First-principles data

When diffusion of interstitial Cl in hexagonal hafnium (#194) ([001] direction, where diffusivity is lowest) is calculated with r²SCAN+rVV10 + harmonic transition-state theory on rescaled r²SCAN geometries and vibrations (remark: not checked against measurements), the log10 of the diffusion coefficient in m²/s at 100 °C is -36.1, the log10 of the diffusion coefficient in m²/s at 400 °C is -22.7, the log10 of the diffusion coefficient in m²/s at 800 °C is -16.4, the activation energy for diffusion from the Arrhenius slope at 400 °C is 2.23 eV and the log10 of the diffusion pre-exponential factor D0 (m²/s) at 400 °C is -6.0.

We ran r²SCAN+rVV10 + harmonic transition-state theory on rescaled r²SCAN geometries and vibrations on diffusion of interstitial He in hexagonal titanium (#194) (direction of minimum diffusivity, lying in the (001) plane) (remark: not checked against measurements) and found that its log10 of the diffusion coefficient in m²/s at 100 °C is -10.2, its log10 of the diffusion coefficient in m²/s at 400 °C is -8.2, its log10 of the diffusion coefficient in m²/s at 800 °C is -7.3, its activation energy for diffusion from the Arrhenius slope at 400 °C is 0.32 eV and its log10 of the diffusion pre-exponential factor D0 (m²/s) at 400 °C is -5.8.

We ran RPBE + harmonic transition-state theory on rescaled r²SCAN geometries and vibrations on diffusion of interstitial I in orthorhombic nickel monosilicide (#62) (I on the Si site with that Si atom displaced, slowest direction, along [001]) (remark: not checked against measurements; the lowest interstitial has a host atom off its site, which may take a high barrier to reach; the small cell strains the interstitial, raising its energy; the small cell strains the saddle, raising its energy; one saddle of the network is mostly a move of host atoms, with an assumed prefactor; most of the impurity would be trapped at vacancies, so a measured diffusivity would be lower) and found that its log10 of the diffusion coefficient in m²/s at 100 °C is -34.3, its log10 of the diffusion coefficient in m²/s at 400 °C is -22.0, its log10 of the diffusion coefficient in m²/s at 800 °C is -16.4, its activation energy for diffusion from the Arrhenius slope at 400 °C is 2.03 eV and its log10 of the diffusion pre-exponential factor D0 (m²/s) at 400 °C is -6.8.

When diffusion of interstitial Br in hexagonal tantalum nitride (#189) (Br on the N site with that atom kicked out in the ground state, along the fastest diffusion direction, [001]) is calculated with RPBE + harmonic transition-state theory on rescaled r²SCAN geometries and vibrations (remark: not checked against measurements; the small cell strains the interstitial, raising its energy; the small cell strains the saddle, raising its energy; one saddle of the network is mostly a move of host atoms, with an assumed prefactor; a lower path may have been missed; most of the impurity would be trapped at vacancies, so a measured diffusivity would be lower), the log10 of the diffusion coefficient in m²/s at 100 °C is -51.1, the log10 of the diffusion coefficient in m²/s at 400 °C is -31.0, the log10 of the diffusion coefficient in m²/s at 800 °C is -21.8, the activation energy for diffusion from the Arrhenius slope at 400 °C is 3.31 eV and the log10 of the diffusion pre-exponential factor D0 (m²/s) at 400 °C is -6.2.

When an extra S atom in amorphous Ta2N (mean over cells, no tunneling) is calculated with PBEsol + harmonic transition-state theory on rescaled r²SCAN geometries and vibrations (remark: not checked against measurements; a most stable site has a host atom moved to another place, and a lower one may have been missed; an unconverged hop may be higher; mostly host atoms move at a saddle, so the prefactor is poor; for H in metallic glasses such barriers are mostly above the measured ones; a learned potential made the glass; may be off by several orders of magnitude), the log10 of the diffusion coefficient in m²/s at 25 °C is -70.4, the log10 of the diffusion coefficient in m²/s at 100 °C is -57.6 and the log10 of the diffusion coefficient in m²/s at 400 °C is -35.0.

We ran PBEsol + harmonic transition-state theory on rescaled r²SCAN geometries and vibrations on diffusion of interstitial Cl in orthorhombic zirconium disilicide (#63) (Cl on the Si site with that Si atom displaced, slowest direction, along [010]) (remark: not checked against measurements; one saddle of the network is mostly a move of host atoms, with an assumed prefactor; most of the impurity would be trapped at vacancies, so a measured diffusivity would be lower; reaching this path from the most stable site may cost more) and found that its log10 of the diffusion coefficient in m²/s at 100 °C is -38.4, its log10 of the diffusion coefficient in m²/s at 400 °C is -24.5, its log10 of the diffusion coefficient in m²/s at 800 °C is -18.1, its activation energy for diffusion from the Arrhenius slope at 400 °C is 2.30 eV and its log10 of the diffusion pre-exponential factor D0 (m²/s) at 400 °C is -7.3.

When diffusion of interstitial P in orthorhombic titanium disilicide (#63) (P on the Si site with that atom kicked out in the ground state, along the fastest diffusion direction, [001]) is calculated with r²SCAN+rVV10 + harmonic transition-state theory on rescaled r²SCAN geometries and vibrations (remark: not checked against measurements; the lowest interstitial has a host atom off its site, which may take a high barrier to reach; in the undisturbed crystal it would dissolve less, bind to vacancies more strongly and perhaps move faster; one saddle of the network is mostly a move of host atoms, with an assumed prefactor; a lower path may have been missed; most of the impurity would be trapped at vacancies, so a measured diffusivity would be lower; reaching this path from the most stable site may cost more), the log10 of the diffusion coefficient in m²/s at 100 °C is -18.9, the log10 of the diffusion coefficient in m²/s at 400 °C is -13.7, the log10 of the diffusion coefficient in m²/s at 800 °C is -11.4, the activation energy for diffusion from the Arrhenius slope at 400 °C is 0.85 eV and the log10 of the diffusion pre-exponential factor D0 (m²/s) at 400 °C is -7.4.

When diffusion of interstitial F in cubic vanadium (#229) is calculated with r²SCAN+rVV10 + harmonic transition-state theory on rescaled r²SCAN geometries and vibrations (remark: not checked against measurements; run without spin, though r2SCAN would give the crystal moments), the log10 of the diffusion coefficient in m²/s at 100 °C is -16.8, the log10 of the diffusion coefficient in m²/s at 400 °C is -12.5, the log10 of the diffusion coefficient in m²/s at 800 °C is -10.5, the activation energy for diffusion from the Arrhenius slope at 400 °C is 0.71 eV and the log10 of the diffusion pre-exponential factor D0 (m²/s) at 400 °C is -7.1.

When diffusion of interstitial P in tetragonal TiAlN2 (#141) (P on the N site with that atom kicked out in the ground state, along the fastest diffusion direction, in the (001) plane) is calculated with r²SCAN+rVV10 + harmonic transition-state theory on rescaled r²SCAN geometries and vibrations (remark: not checked against measurements; the small cell strains the interstitial, raising its energy; the small cell strains the saddle, raising its energy; one saddle of the network is mostly a move of host atoms, with an assumed prefactor; most of the impurity would be trapped at vacancies, so a measured diffusivity would be lower), the log10 of the diffusion coefficient in m²/s at 100 °C is -35.0, the log10 of the diffusion coefficient in m²/s at 400 °C is -22.3, the log10 of the diffusion coefficient in m²/s at 800 °C is -16.5, the activation energy for diffusion from the Arrhenius slope at 400 °C is 2.09 eV and the log10 of the diffusion pre-exponential factor D0 (m²/s) at 400 °C is -6.6.

We ran PBEsol + harmonic transition-state theory on rescaled r²SCAN geometries and vibrations on diffusion of interstitial H in hexagonal niobium disilicide (#180) (parallel to [001] (direction of maximum diffusivity), quantum tunneling not included) (remark: not checked against measurements) and found that its log10 of the diffusion coefficient in m²/s at 100 °C is -12.8, its log10 of the diffusion coefficient in m²/s at 400 °C is -9.7, its log10 of the diffusion coefficient in m²/s at 800 °C is -8.2, its activation energy for diffusion from the Arrhenius slope at 400 °C is 0.53 eV and its log10 of the diffusion pre-exponential factor D0 (m²/s) at 400 °C is -5.7.

We ran PBEsol + harmonic transition-state theory on rescaled r²SCAN geometries and vibrations on an added helium atom in amorphous Ta4N5 (averaged over structural models, excluding tunneling) (remark: not checked against measurements; a cell of the glass isn't fully settled; the settled glass's own saddles weren't calculated, which makes the barrier unsure; for H in metallic glasses such barriers are mostly above the measured ones; a learned potential made the glass; may be off by several orders of magnitude) and found that its log10 of the diffusion coefficient in m²/s at 25 °C is -52.7, its log10 of the diffusion coefficient in m²/s at 100 °C is -43.4 and its log10 of the diffusion coefficient in m²/s at 400 °C is -27.0.

We ran PBEsol + harmonic transition-state theory on rescaled r²SCAN geometries and vibrations on diffusion of interstitial Br in cubic ruthenium monosilicide (#221) (via a kick-out step in which Br replaces a lattice Si atom) (remark: not checked against measurements; the small cell strains the interstitial, raising its energy; the small cell strains the saddle, raising its energy; one saddle of the network is mostly a move of host atoms, with an assumed prefactor; the barrier differs much at the rougher settings that chose the path; most of the impurity would be trapped at vacancies, so a measured diffusivity would be lower) and found that its log10 of the diffusion coefficient in m²/s at 100 °C is -21.3, its log10 of the diffusion coefficient in m²/s at 400 °C is -15.2, its log10 of the diffusion coefficient in m²/s at 800 °C is -12.4, its activation energy for diffusion from the Arrhenius slope at 400 °C is 1.01 eV and its log10 of the diffusion pre-exponential factor D0 (m²/s) at 400 °C is -7.7.

When diffusion of interstitial O in hexagonal niobium nitride (#187) (direction of minimum diffusivity, lying in the (001) plane) is calculated with r²SCAN + harmonic transition-state theory (remark: not checked against measurements; a lower path may have been missed; most of the impurity would be trapped at vacancies, so a measured diffusivity would be lower), the log10 of the diffusion coefficient in m²/s at 100 °C is -61.4, the log10 of the diffusion coefficient in m²/s at 400 °C is -36.6, the log10 of the diffusion coefficient in m²/s at 800 °C is -25.0, the activation energy for diffusion from the Arrhenius slope at 400 °C is 4.14 eV and the log10 of the diffusion pre-exponential factor D0 (m²/s) at 400 °C is -5.6.

We ran RPBE + harmonic transition-state theory on rescaled r²SCAN geometries and vibrations on diffusion of interstitial F in hexagonal vanadium disilicide (#180) (in the direction of most rapid transport, [001]) (remark: not checked against measurements; most of the impurity would be trapped at vacancies, so a measured diffusivity would be lower; reaching this path from the most stable site may cost more) and found that its log10 of the diffusion coefficient in m²/s at 100 °C is -13.0, its log10 of the diffusion coefficient in m²/s at 400 °C is -10.0, its log10 of the diffusion coefficient in m²/s at 800 °C is -8.7, its activation energy for diffusion from the Arrhenius slope at 400 °C is 0.48 eV and its log10 of the diffusion pre-exponential factor D0 (m²/s) at 400 °C is -6.4.

We ran RPBE + harmonic transition-state theory on rescaled r²SCAN geometries and vibrations on an added nitrogen atom in amorphous Ta4N (averaged over structural models, excluding tunneling) (remark: not checked against measurements; exchange with the host's own atoms wasn't searched, and may be easier; for H in metallic glasses such barriers are mostly above the measured ones; a learned potential made the glass; may be off by several orders of magnitude) and found that its log10 of the diffusion coefficient in m²/s at 25 °C is -40.0, its log10 of the diffusion coefficient in m²/s at 100 °C is -33.2 and its log10 of the diffusion coefficient in m²/s at 400 °C is -21.3.

When an added fluorine atom in amorphous TaC (averaged over structural models, excluding tunneling) is calculated with RPBE + harmonic transition-state theory on rescaled r²SCAN geometries and vibrations (remark: not checked against measurements; a site's energy may be too low, if the glass itself settled; a most stable site has a host atom moved to another place, and a lower one may have been missed; an unconverged hop may be higher; leaves out a cell with no converged saddle; for H in metallic glasses such barriers are mostly above the measured ones; a learned potential made the glass; may be off by several orders of magnitude), the log10 of the diffusion coefficient in m²/s at 25 °C is -59.8, the log10 of the diffusion coefficient in m²/s at 100 °C is -49.2 and the log10 of the diffusion coefficient in m²/s at 400 °C is -30.3.